## Cu2 Ge1 Pd6 (10-10) (P-62m), film 6.3 angstroms in thickness
HSE03 results
calculated band gap: 0.0 eV

## Hf2MnRh (P4/mmm)
HSE06 results
calculated band gap: 0.0 eV

## Ca1 Cd1 H1 P1 (11-20) (P63mc), film 6.3 angstroms in thickness
PBEsol results
calculated band gap: 1.2 eV

## Al2 Te5 (P-1)
r2SCAN+D3(BJ) results
calculated band gap: 1.2 eV

## Mg1 Nb2 Rh3 (110) (P4/mmm), film 4.1 angstroms in thickness
HSE06 results
calculated band gap: 0.0 eV

## Ba1 S1 Se1 (Cmcm)
HSEsol results
calculated band gap: 1.8 eV

## Au1 In4 Pd1 Sr2 (010) (Amm2), film 4.6 angstroms in thickness
PBEsol results
calculated band gap: 0.0 eV

## La1 Si4 Sr1 (100) (I-4m2), film 6.6 angstroms in thickness
HSE06 results
calculated band gap: 0.0 eV